Relaxed structures from a DFT study of these cases:
- interstitial Cl in WSi2 (I4/mmm)
- a neutral Si vacancy in WSi2 (I4/mmm)
- Cl trapped at a vacancy of Si in WSi2 (I4/mmm)
- a neutral W vacancy in WSi2 (I4/mmm)
- Cl trapped at a vacancy of W in WSi2 (I4/mmm)
- Cl migration by the interstitial mechanism in WSi2 (I4/mmm)

They can include metastable forms, forms that only their symmetry keeps from distorting, and reference structures, such as a clean host or a free molecule. Many lattices were held, and may come from another functional. Learned potentials proposed many of the starting structures, and made any amorphous part.

A supercell (1 Cl, 128 Si and 64 W atoms), relaxed in r2SCAN:
193
Lattice="0 12.8529 -7.8052 0 12.8529 7.8052 12.8529 0 7.8052" pbc="T T T"
W 0.015 12.853 -7.793
Si 0.006 9.63 -5.181
Si 0.006 12.853 -5.179
Si 3.224 12.853 -5.187
Si 0.006 16.076 -5.181
W 1.616 11.246 -3.903
W 1.616 14.46 -3.903
Si 0.002 6.433 -2.614
Si 0.003 9.635 -2.62
Si 3.216 9.639 -2.614
Si 0.003 12.853 -2.617
Si 3.218 12.853 -2.613
Si 6.399 12.853 -2.611
Si 0.003 16.071 -2.62
Si 3.216 16.066 -2.614
Si 0.002 19.272 -2.614
Si 1.617 4.841 -1.286
Si 1.615 8.031 -1.297
Si 4.816 8.031 -1.29
Si 1.606 11.245 -1.297
Si 4.814 11.241 -1.284
Si 1.606 14.461 -1.297
Si 4.814 14.465 -1.284
Si 1.615 17.674 -1.297
Si 4.816 17.675 -1.29
Si 1.617 20.864 -1.286
Si 7.991 11.13 -1.231
Si 7.991 14.575 -1.231
W 0.022 3.248 0.032
W 3.229 3.227 0.013
W 0.01 6.425 -0.001
W 3.222 6.425 -0.002
W 6.418 6.427 -0.002
W 0.018 9.617 -0.029
W 3.217 9.639 -0.001
W 6.411 9.626 0.013
W 9.618 9.605 0.032
W 0.004 12.853 -0.021
W 3.212 12.853 -0.001
W 6.422 12.853 0.005
W 9.624 12.853 0.012
W 0.018 16.088 -0.029
W 3.217 16.067 -0.001
W 6.411 16.079 0.013
W 9.618 16.101 0.032
W 0.01 19.28 -0.001
W 3.222 19.28 -0.002
W 6.418 19.278 -0.002
W 0.022 22.457 0.032
W 3.229 22.479 0.013
Si 1.617 1.609 1.31
Si 1.621 4.836 1.302
Si 4.826 4.827 1.293
Si 1.622 8.016 1.276
Si 4.813 8.025 1.293
Si 8.019 8.016 1.302
Si 1.599 11.241 1.273
Si 4.813 11.249 1.292
Si 8.022 11.244 1.31
Si 11.246 11.242 1.319
Si 1.599 14.464 1.273
Si 4.813 14.457 1.292
Si 8.022 14.462 1.31
Si 11.246 14.463 1.319
Si 1.622 17.69 1.276
Si 4.813 17.68 1.293
Si 8.019 17.689 1.302
Si 1.621 20.869 1.302
Si 4.826 20.878 1.293
Si 1.617 24.097 1.31
Si 3.219 3.217 2.619
Si 6.417 3.228 2.606
Si 0.008 6.426 2.615
Si 3.22 6.424 2.615
Si 6.42 6.429 2.615
Si 9.632 6.427 2.615
Si 0.045 9.57 2.55
Si 3.223 9.625 2.606
Si 6.421 9.636 2.619
Si 9.634 9.63 2.624
Si 3.198 12.853 2.61
Si 6.416 12.853 2.619
Si 9.633 12.853 2.626
Si 0.045 16.135 2.55
Si 3.223 16.081 2.606
Si 6.421 16.07 2.619
Si 9.634 16.076 2.624
Si 0.008 19.279 2.615
Si 3.22 19.282 2.615
Si 6.42 19.277 2.615
Si 9.632 19.279 2.615
Si 3.219 22.489 2.619
Si 6.417 22.478 2.606
W 4.833 1.608 3.905
W 8.047 1.623 3.905
W 1.615 4.823 3.905
W 4.819 4.821 3.904
W 8.018 4.827 3.899
W 11.246 4.863 3.915
W 1.622 8.025 3.899
W 4.82 8.032 3.903
W 8.024 8.029 3.905
W 11.246 8.035 3.901
W 1.592 11.229 3.905
W 4.806 11.245 3.905
W 8.023 11.246 3.902
W 11.246 11.243 3.899
W 1.592 14.476 3.905
W 4.806 14.461 3.905
W 8.023 14.46 3.902
W 11.246 14.462 3.9
W 1.622 17.68 3.899
W 4.82 17.674 3.904
W 8.024 17.676 3.905
W 11.246 17.671 3.901
W 11.246 20.843 3.915
W 1.615 20.882 3.905
W 4.819 20.885 3.904
W 8.018 20.878 3.899
W 4.833 24.098 3.905
W 8.047 24.082 3.905
Si 6.417 3.227 5.187
Si 9.624 3.251 5.2
Si 3.22 6.423 5.193
Si 6.419 6.43 5.193
Si 9.637 6.433 5.192
Si 0.016 9.601 5.2
Si 3.223 9.625 5.187
Si 6.424 9.639 5.191
Si 9.636 9.635 5.185
Si 3.24 12.853 5.194
Si 6.421 12.853 5.192
Si 9.637 12.853 5.188
Si 0.016 16.105 5.2
Si 3.223 16.08 5.187
Si 6.424 16.066 5.191
Si 9.636 16.071 5.185
Si 3.22 19.283 5.193
Si 6.419 19.276 5.193
Si 9.637 19.272 5.192
Si 6.417 22.478 5.187
Si 9.624 22.454 5.2
Si 0.494 12.853 5.408
Si 8.022 4.841 6.519
Si 11.246 4.847 6.522
Si 4.823 8.03 6.516
Si 8.024 8.031 6.508
Si 11.246 8.029 6.506
Si 4.826 11.241 6.521
Si 8.034 11.245 6.509
Si 11.246 11.236 6.503
Si 4.826 14.465 6.521
Si 8.034 14.461 6.509
Si 11.246 14.469 6.503
Si 4.823 17.675 6.516
Si 8.024 17.675 6.508
Si 11.246 17.677 6.506
Si 8.022 20.864 6.519
Si 11.246 20.859 6.522
Si 11.246 1.767 6.639
Si 1.649 11.13 6.574
Si 1.649 14.575 6.574
Si 11.246 23.938 6.639
W 9.63 6.425 7.804
W 6.423 9.639 7.804
W 9.622 9.617 7.776
W 3.217 12.853 7.81
W 6.428 12.853 7.804
W 9.635 12.853 7.784
W 6.423 16.067 7.804
W 9.622 16.089 7.776
W 9.63 19.28 7.805
Si 11.246 11.212 9.049
Si 11.246 14.493 9.049
Si 11.246 4.845 9.109
Si 8.018 8.016 9.081
Si 11.246 8.017 9.072
Si 4.826 11.249 9.097
Si 8.04 11.241 9.078
Si 4.826 14.457 9.097
Si 8.04 14.464 9.078
Si 8.018 17.69 9.081
Si 11.246 17.689 9.072
Si 11.246 20.861 9.109
Si 9.595 9.57 10.355
Si 6.442 12.853 10.415
Si 9.673 12.853 10.366
Si 12.818 12.853 10.366
Si 9.595 16.136 10.355
W 11.246 10.923 11.536
W 11.246 14.782 11.536
Cl 11.244 12.852 12.574
Si 9.144 12.853 13.213

A supercell (1 Cl, 127 Si and 64 W atoms), relaxed in r2SCAN:
192
Lattice="0 12.8529 -7.8052 0 12.8529 7.8052 12.8529 0 7.8052" pbc="T T T"
W 0 12.847 -7.803
Cl -0.001 9.639 -5.426
Si 0 12.833 -5.181
Si 3.23 12.87 -5.185
Si 0 16.064 -5.19
W 1.646 11.286 -3.875
W 1.606 14.465 -3.901
W 1.606 17.672 -3.901
Si 0 6.424 -2.601
Si 0.001 9.64 -2.596
Si 3.216 9.64 -2.6
Si 3.205 12.845 -2.606
Si 0 12.855 -2.6
Si 6.426 12.852 -2.613
Si 0 16.064 -2.612
Si 3.213 16.065 -2.613
Si 0 19.275 -2.614
Si 1.608 4.82 -1.287
Si 1.609 8.031 -1.289
Si 4.82 8.033 -1.287
Si 1.609 11.248 -1.289
Si 4.82 11.247 -1.287
Si 8.028 11.25 -1.292
Si 1.608 14.46 -1.287
Si 4.82 14.46 -1.289
Si 8.026 14.467 -1.294
Si 1.611 17.668 -1.292
Si 4.828 17.665 -1.294
Si 1.6 20.893 -1.299
W 0 3.207 0.003
W 0 6.422 0.009
W 3.219 6.421 0.006
W 0 9.64 -0.006
W 3.218 9.64 0.009
W 6.433 9.64 0.003
W 9.646 9.64 0.003
W 0 12.858 0.009
W 3.219 12.858 0.006
W 6.427 12.855 -0.001
W 9.629 12.864 -0.011
W 0 16.072 0.003
W 3.215 16.066 -0.001
W 6.427 16.066 0
W 0 19.285 0.003
W 3.224 19.268 -0.011
W 0 22.493 -0.024
W 3.208 22.493 0.003
Si 1.604 1.609 1.293
Si 1.607 4.82 1.291
Si 4.82 4.82 1.291
Si 1.609 8.031 1.289
Si 4.82 8.033 1.291
Si 8.031 8.036 1.293
Si 1.609 11.249 1.289
Si 4.82 11.247 1.291
Si 8.031 11.244 1.293
Si 11.168 11.325 1.266
Si 1.607 14.46 1.291
Si 4.82 14.46 1.291
Si 8.03 14.463 1.288
Si 11.249 14.462 1.293
Si 1.605 17.67 1.293
Si 4.824 17.669 1.288
Si 8.034 17.673 1.291
Si 1.686 20.807 1.266
Si 4.822 20.889 1.293
Si 1.685 24.178 1.267
Si 3.213 3.213 2.612
Si 6.427 3.213 2.612
Si 0 6.428 2.611
Si 3.213 6.427 2.612
Si 6.427 6.427 2.612
Si 9.623 6.41 2.62
Si 0 9.64 2.61
Si 3.212 9.64 2.611
Si 6.429 9.64 2.615
Si 9.66 9.64 2.624
Si 0 12.852 2.611
Si 3.213 12.853 2.612
Si 6.427 12.853 2.612
Si 9.623 12.87 2.62
Si 0 16.068 2.616
Si 3.213 16.066 2.612
Si 6.427 16.066 2.612
Si 9.64 16.066 2.612
Si 0 19.299 2.624
Si 3.231 19.262 2.62
Si 6.426 19.28 2.612
Si 9.64 19.28 2.612
Si 3.193 22.493 2.624
Si 6.425 22.493 2.616
W 4.821 1.608 3.904
W 8.032 1.609 3.901
W 4.822 4.818 3.901
W 8.032 4.819 3.904
W 1.609 8.031 3.901
W 4.82 8.034 3.904
W 8.028 8.034 3.904
W 11.208 7.994 3.929
W 1.608 11.248 3.901
W 4.82 11.245 3.904
W 8.027 11.245 3.904
W 11.208 11.286 3.93
W 1.606 14.46 3.904
W 4.822 14.462 3.901
W 8.033 14.461 3.904
W 11.248 14.465 3.904
W 1.606 17.667 3.904
W 4.821 17.672 3.904
W 8.032 17.671 3.901
W 11.248 17.673 3.904
W 1.646 20.847 3.93
W 4.826 20.887 3.904
W 8.033 20.887 3.904
W 4.826 24.098 3.904
W 8.033 24.098 3.904
Si 6.427 3.213 5.191
Si 9.641 3.214 5.192
Si 3.214 6.426 5.188
Si 6.428 6.427 5.192
Si 9.648 6.435 5.199
Si 0 9.64 5.186
Si 3.218 9.64 5.191
Si 6.429 9.64 5.194
Si 9.638 9.64 5.204
Si 9.648 12.845 5.199
Si 0 12.857 5.191
Si 3.214 12.854 5.188
Si 6.428 12.852 5.192
Si 0 16.068 5.194
Si 3.213 16.067 5.192
Si 6.427 16.066 5.191
Si 9.641 16.066 5.192
Si 3.205 19.288 5.2
Si 6.426 19.28 5.192
Si 9.639 19.279 5.188
Si 6.425 22.493 5.194
Si 9.636 22.493 5.191
Si 11.243 1.612 6.514
Si 8.034 4.82 6.516
Si 11.246 4.82 6.518
Si 4.825 8.03 6.514
Si 8.033 8.033 6.518
Si 11.245 8.032 6.516
Si 1.6 11.24 6.507
Si 8.033 11.247 6.518
Si 11.245 11.248 6.516
Si 4.825 11.25 6.514
Si 1.611 14.465 6.514
Si 4.828 14.467 6.511
Si 8.034 14.46 6.516
Si 11.246 14.46 6.518
Si 4.82 17.673 6.516
Si 8.026 17.665 6.511
Si 11.243 17.668 6.514
Si 8.028 20.883 6.514
Si 11.253 20.893 6.506
Si 11.253 24.093 6.506
W 9.639 3.213 7.805
W 6.427 6.425 7.804
W 9.635 6.421 7.811
W 6.421 9.64 7.808
W 9.635 9.64 7.814
W 3.224 12.864 7.795
W 6.427 12.854 7.804
W 9.635 12.858 7.811
W 3.215 16.066 7.804
W 6.427 16.066 7.805
W 9.639 16.066 7.804
W 6.427 19.278 7.804
W 9.629 19.268 7.794
Si 11.246 4.82 9.096
Si 8.033 8.033 9.096
Si 11.244 8.031 9.094
Si 4.822 11.244 9.098
Si 8.033 11.247 9.096
Si 11.244 11.249 9.094
Si 4.824 14.463 9.093
Si 8.033 14.46 9.096
Si 11.246 14.46 9.096
Si 8.03 17.669 9.093
Si 11.249 17.67 9.098
Si 11.168 20.807 9.071
Si 9.641 9.64 10.416
Si 6.426 12.853 10.417
Si 9.64 12.853 10.417
Si 9.64 16.066 10.418
W 11.245 8.031 11.706
W 11.245 11.248 11.706
W 11.248 14.46 11.71
W 11.247 17.667 11.709
Si 9.639 12.854 12.993

A supercell (1 Cl, 128 Si and 63 W atoms), relaxed in r2SCAN:
192
Lattice="0 12.8529 -7.8052 0 12.8529 7.8052 12.8529 0 7.8052" pbc="T T T"
Si -0.001 9.63 -5.195
Si -0.001 12.853 -5.231
Si 3.222 12.853 -5.195
Si 0 16.076 -5.194
W 1.608 8.029 -3.895
W 1.605 11.247 -3.914
W 4.823 11.244 -3.895
W 1.605 14.459 -3.914
W 4.823 14.462 -3.895
W 1.608 17.677 -3.895
Si -0.001 6.425 -2.611
Si -0.001 9.636 -2.617
Si 3.212 9.64 -2.615
Si -0.001 12.853 -2.643
Si 3.217 12.853 -2.617
Si 6.427 12.853 -2.611
Si 0 16.07 -2.617
Si 3.212 16.066 -2.615
Si -0.001 19.281 -2.611
Si 1.616 4.832 -1.288
Si 1.607 8.032 -1.287
Si 4.819 8.033 -1.287
Si 1.608 11.244 -1.301
Si 4.82 11.245 -1.287
Si 8.021 11.236 -1.288
Si 1.608 14.462 -1.301
Si 4.82 14.461 -1.287
Si 8.021 14.47 -1.288
Si 1.607 17.674 -1.287
Si 4.819 17.673 -1.287
Si 1.616 20.874 -1.288
W 3.247 3.248 0.012
W -0.001 3.252 0.012
W -0.001 6.417 0.005
W 3.215 6.434 0.004
W 6.426 6.426 0.003
W -0.001 9.64 -0.004
W 3.211 9.641 0.001
W 6.419 9.638 0.004
W 9.604 9.605 0.012
W -0.001 12.853 -0.022
W 3.212 12.853 -0.004
W 6.435 12.853 0.005
W 9.6 12.853 0.012
W -0.001 16.066 -0.004
W 3.211 16.065 0.001
W 6.419 16.068 0.004
W 9.604 16.101 0.012
W -0.001 19.289 0.005
W 3.215 19.272 0.004
W 6.426 19.279 0.003
W 0 22.454 0.012
W 3.247 22.458 0.012
Si 1.579 1.579 1.25
Si 1.579 24.126 1.25
Si 1.619 4.829 1.302
Si 4.832 4.833 1.3
Si 1.607 8.031 1.29
Si 4.821 8.031 1.291
Si 8.02 8.02 1.299
Si 1.617 11.235 1.277
Si 4.822 11.245 1.29
Si 8.024 11.233 1.302
Si 11.273 11.274 1.25
Si 11.273 14.433 1.25
Si 1.617 14.471 1.277
Si 4.822 14.461 1.29
Si 8.024 14.473 1.302
Si 1.607 17.675 1.29
Si 4.821 17.674 1.291
Si 8.019 17.686 1.3
Si 1.619 20.877 1.302
Si 4.832 20.873 1.3
Si -0.001 12.852 2.49
Si 3.203 3.204 2.61
Si 6.428 3.215 2.619
Si -0.001 6.424 2.618
Si 3.214 6.429 2.619
Si 6.426 6.426 2.618
Si 9.637 6.424 2.619
Si -0.001 9.629 2.613
Si 3.222 9.63 2.61
Si 6.423 9.638 2.619
Si 9.649 9.649 2.61
Si 3.224 12.853 2.613
Si 6.428 12.853 2.618
Si 9.63 12.853 2.611
Si -0.001 16.077 2.613
Si 3.222 16.076 2.61
Si 6.423 16.068 2.619
Si 9.649 16.056 2.61
Si -0.001 19.282 2.618
Si 3.214 19.277 2.619
Si 6.426 19.279 2.618
Si 9.637 19.282 2.619
Si 3.203 22.502 2.61
Si 6.428 22.491 2.619
W 8.035 1.609 3.905
W 4.82 4.82 3.907
W 8.028 4.824 3.904
W 11.243 4.818 3.905
W 1.609 8.035 3.905
W 4.824 8.029 3.904
W 8.032 8.032 3.906
W 11.243 8.029 3.91
W 1.616 11.236 3.896
W 4.817 11.244 3.905
W 8.029 11.244 3.911
W 11.247 11.247 3.891
W 1.616 14.469 3.896
W 4.817 14.462 3.905
W 8.028 14.462 3.91
W 11.247 14.459 3.891
W 1.609 17.671 3.905
W 4.823 17.677 3.904
W 8.032 17.674 3.907
W 11.243 17.677 3.91
W 4.82 20.885 3.906
W 8.028 20.882 3.904
W 11.243 20.888 3.905
W 8.035 24.097 3.905
Si -0.001 12.853 4.844
Si 6.421 3.217 5.195
Si 9.615 3.237 5.19
Si 3.216 6.421 5.195
Si 6.426 6.426 5.194
Si 9.636 6.432 5.195
Si 3.237 9.616 5.19
Si 6.431 9.636 5.195
Si 9.639 9.64 5.19
Si -0.001 9.653 5.216
Si 3.199 12.853 5.216
Si 6.425 12.853 5.194
Si 9.635 12.853 5.188
Si -0.001 16.053 5.216
Si 3.237 16.09 5.19
Si 6.431 16.07 5.195
Si 9.639 16.066 5.19
Si 3.216 19.285 5.195
Si 6.426 19.279 5.194
Si 9.636 19.274 5.195
Si 6.42 22.489 5.195
Si 9.615 22.468 5.19
Si 11.134 1.719 6.548
Si 8.023 4.829 6.521
Si 11.236 4.832 6.517
Si 4.828 8.024 6.521
Si 8.033 8.033 6.518
Si 11.244 8.032 6.518
Si 1.718 11.134 6.548
Si 4.831 11.236 6.517
Si 8.032 11.245 6.518
Si 11.243 11.244 6.504
Si 4.831 14.47 6.517
Si 8.032 14.461 6.518
Si 11.243 14.462 6.504
Si 1.718 14.571 6.549
Si 4.828 17.682 6.521
Si 8.033 17.673 6.518
Si 11.244 17.674 6.518
Si 8.023 20.877 6.52
Si 11.236 20.874 6.517
Si 11.134 23.987 6.549
W 9.637 6.434 7.81
W 6.433 9.638 7.81
W 9.64 9.641 7.806
W 3.251 12.853 7.817
W 6.416 12.853 7.81
W 9.639 12.853 7.801
W 6.433 16.068 7.809
W 9.64 16.065 7.806
W 9.637 19.272 7.809
Si 11.232 4.829 9.107
Si 8.031 8.031 9.096
Si 11.244 8.031 9.095
Si 4.828 11.233 9.107
Si 8.03 11.245 9.095
Si 11.234 11.235 9.082
Si 4.828 14.473 9.107
Si 8.03 14.461 9.095
Si 11.234 14.471 9.082
Si 8.031 17.674 9.096
Si 11.244 17.675 9.095
Si 11.232 20.877 9.107
Si 9.629 9.63 10.415
Si 6.424 12.853 10.424
Si 9.628 12.853 10.418
Si 9.629 16.076 10.415
W 11.236 11.236 11.701
W 11.236 14.47 11.701
Si 9.653 12.853 13.022
Cl 12.852 12.852 14.716
